Calculated properties

We ran HSE on an Al_Ti-Mg_Ti pair in rutile (TiO2) (charge 0, spin 1/2, about C1 symmetry, nucleus: Ti with 6 O at 1.80 to 2.11 Å, 3.93 Å from the atom with the most spin) (remark: a lower, rearranged state exists; the sign means little, as η is near 1) and found that its C_Q(⁴⁷Ti) is -19.1 MHz and its asymmetry parameter η is 0.93.